{"formula": "Rb4MgAs2", "sg": "R-3m", "xc": "r2SCAN+rVV10", "modulus of the arsenic nuclear quadrupole coupling e²Qq/h [MHz]": 24.8, "As NQR frequency ν_NQR (highest line) [MHz]": 12.4}
{"formula": "Sr2CoFeO6", "sg": "I4/mmm", "xc": "r2SCAN+U", "modulus of the cobalt nuclear quadrupole coupling e²Qq/h [MHz]": 100, "Co NQR frequency ν_NQR (highest line) [MHz]": 21.5, "EFG V_zz (Fe) [×10²¹ V/m²]": 4.15, "Fe-site field-gradient asymmetry parameter": 0.00}
{"formula": "CoNiIr", "sg": "C2/m, monoclinic", "xc": "r²SCAN", "modulus of the nickel nuclear quadrupole coupling e²Qq/h [MHz]": 6.52, "Ni NQR frequency ν_NQR (highest line) [MHz]": 3.43}
{"formula": "Pd₂Pt₃Cu₂", "sg": "C2/m, monoclinic", "xc": "r²SCAN", "modulus of the copper nuclear quadrupole coupling e²Qq/h [MHz]": 7.81, "Cu NQR frequency ν_NQR (highest line) [MHz]": 3.96}